formula, space group, method, result
In3Ga7, C2/m, r2SCAN, mean Bader charge on indium atoms 0.18 e; mean Bader charge on gallium atoms -0.08 e
PdRhMgY, "F4̄3m, no. 216", r2SCAN, mean Bader charge on yttrium atoms 1.65 e; mean Bader charge on magnesium atoms 1.55 e; mean Bader charge on rhodium atoms -1.73 e; mean Bader charge on palladium atoms -1.47 e
Ir₂Sc, "P6₃/mmc, no. 194", r2SCAN, mean Bader charge on scandium atoms 1.66 e; mean Bader charge on iridium atoms -0.83 e
MoCaO₃, "C2/c, no. 15", r2SCAN+U, mean Bader charge on calcium atoms 1.61 e; mean Bader charge on molybdenum atoms 2.32 e; mean Bader charge on oxygen atoms -1.31 e
HfCeLi₂Se₄, "P2/m, no. 10", r2SCAN, mean Bader charge on lithium atoms 0.91 e; mean Bader charge on cerium atoms 1.68 e; mean Bader charge on hafnium atoms 1.94 e; mean Bader charge on selenium atoms -1.36 e
GaIn₂MgSr, "I4̄m2, no. 119", r2SCAN, mean Bader charge on strontium atoms 1.38 e; mean Bader charge on magnesium atoms 1.43 e; mean Bader charge on indium atoms -1.14 e; mean Bader charge on gallium atoms -0.53 e
CH4O7P2Pu, P-1, r2SCAN+rVV10, mean Bader charge on plutonium atoms 2.69 e; mean Bader charge on hydrogen atoms 0.36 e; mean Bader charge on carbon atoms -1.36 e; mean Bader charge on phosphorus atoms 3.70 e; mean Bader charge on oxygen atoms -1.45 e
CoMoVTi, "P4mm, no. 99", r2SCAN, mean Bader charge on titanium atoms 1.21 e; mean Bader charge on vanadium atoms 0.76 e; mean Bader charge on molybdenum atoms -0.87 e; mean Bader charge on cobalt atoms -1.10 e
HfIn₃Y₃Te₈, "R3̄m, no. 166", r2SCAN+rVV10, mean Bader charge on yttrium atoms 1.82 e; mean Bader charge on indium atoms 0.59 e; mean Bader charge on hafnium atoms 1.86 e; mean Bader charge on tellurium atoms -1.14 e
YAs₃O₉, "Cc, no. 9", r2SCAN, mean Bader charge on yttrium atoms 2.38 e; mean Bader charge on arsenic atoms 2.87 e; mean Bader charge on oxygen atoms -1.22 e
La3Ni3In8, C2/m, r2SCAN, mean Bader charge on lanthanum atoms 1.35 e; mean Bader charge on nickel atoms -0.60 e; mean Bader charge on indium atoms -0.28 e
Ga₄Ru₂NiY, "R3̄m, no. 166", r2SCAN, mean Bader charge on yttrium atoms 1.68 e; mean Bader charge on nickel atoms -0.19 e; mean Bader charge on ruthenium atoms -0.92 e; mean Bader charge on gallium atoms 0.09 e
Ni₉Fe₂Mn, "P4/mmm, no. 123", r2SCAN, mean Bader charge on manganese atoms 0.68 e; mean Bader charge on iron atoms 0.52 e; mean Bader charge on nickel atoms -0.19 e
In₄CuRh₅, "P4/mmm, no. 123", r2SCAN, mean Bader charge on rhodium atoms -0.60 e; mean Bader charge on copper atoms 0.17 e; mean Bader charge on indium atoms 0.70 e
Pt₃Pd₄Rh, "Pmm2, no. 25", r2SCAN, mean Bader charge on rhodium atoms 0.22 e; mean Bader charge on palladium atoms 0.08 e; mean Bader charge on platinum atoms -0.18 e
Rb₃LaP₂O₈, "P3̄m1, no. 164", r2SCAN, mean Bader charge on rubidium atoms 0.88 e; mean Bader charge on lanthanum atoms 2.27 e; mean Bader charge on phosphorus atoms 3.85 e; mean Bader charge on oxygen atoms -1.58 e
Zn₂Co₃Ta₂, "R3̄m, no. 166", r2SCAN, mean Bader charge on tantalum atoms 1.17 e; mean Bader charge on cobalt atoms -0.78 e; mean Bader charge on zinc atoms -0.01 e
Ca8Sb5Te, I-4, r2SCAN+rVV10, mean Bader charge on calcium atoms 1.39 e; mean Bader charge on antimony atoms -1.92 e; mean Bader charge on tellurium atoms -1.53 e
Zn₃LaP₃, "P6₃/mmc, no. 194", r2SCAN, mean Bader charge on lanthanum atoms 1.66 e; mean Bader charge on zinc atoms 0.66 e; mean Bader charge on phosphorus atoms -1.21 e
Mn₄MoZr, "F4̄3m, no. 216", r2SCAN, mean Bader charge on zirconium atoms 1.38 e; mean Bader charge on molybdenum atoms -0.33 e; mean Bader charge on manganese atoms -0.26 e
ZnFeMn₂C, "P4/mmm, no. 123", r2SCAN, mean Bader charge on manganese atoms 0.74 e; mean Bader charge on iron atoms 0.41 e; mean Bader charge on zinc atoms -0.25 e; mean Bader charge on carbon atoms -1.64 e
GaAu₄Cu₈, "Pmm2, no. 25", r2SCAN, mean Bader charge on copper atoms 0.18 e; mean Bader charge on gold atoms -0.46 e; mean Bader charge on gallium atoms 0.36 e
Pt₂La₂Te, "I4/mmm, no. 139", r2SCAN+rVV10, mean Bader charge on lanthanum atoms 1.53 e; mean Bader charge on platinum atoms -0.87 e; mean Bader charge on tellurium atoms -1.31 e
Sn₂Sc₂Y₂O, "I4/mmm, no. 139", r2SCAN, mean Bader charge on yttrium atoms 1.58 e; mean Bader charge on scandium atoms 1.48 e; mean Bader charge on tin atoms -2.30 e; mean Bader charge on oxygen atoms -1.52 e
ReLaBa₂O₆, "Fm3̄m, no. 225", r2SCAN, mean Bader charge on barium atoms 1.59 e; mean Bader charge on lanthanum atoms 2.04 e; mean Bader charge on rhenium atoms 2.59 e; mean Bader charge on oxygen atoms -1.30 e
UHg₃Br₆, "Pnnm, no. 58", r2SCAN+rVV10, mean Bader charge on mercury atoms 0.25 e; mean Bader charge on uranium atoms 2.25 e; mean Bader charge on bromine atoms -0.50 e
La6Co2In, Immm, r2SCAN, mean Bader charge on lanthanum atoms 0.75 e; mean Bader charge on cobalt atoms -1.48 e; mean Bader charge on indium atoms -1.54 e
Pb₂B₂S₅, "P4₁2₁2, no. 92", r2SCAN, mean Bader charge on lead atoms 1.11 e; mean Bader charge on boron atoms 1.64 e; mean Bader charge on sulfur atoms -1.10 e
Bi₄Al₂Ba₃, "C2/c, no. 15", r2SCAN+rVV10, mean Bader charge on barium atoms 1.30 e; mean Bader charge on aluminum atoms 1.38 e; mean Bader charge on bismuth atoms -1.67 e
La3Ag3Bi4, I-43d, r2SCAN+rVV10, mean Bader charge on lanthanum atoms 1.54 e; mean Bader charge on silver atoms -0.58 e; mean Bader charge on bismuth atoms -0.72 e
AuRh₂Ca₃, "P4/mmm, no. 123", r2SCAN, mean Bader charge on calcium atoms 1.30 e; mean Bader charge on rhodium atoms -1.38 e; mean Bader charge on gold atoms -1.12 e
Sr3CrN4, Pbca, r2SCAN, mean Bader charge on strontium atoms 1.49 e; mean Bader charge on chromium atoms 1.74 e; mean Bader charge on nitrogen atoms -1.55 e